DFT results

## Nb4C3Hf (#194)
DFT (PBEsol) results
V/N: 13.4 Å3/atom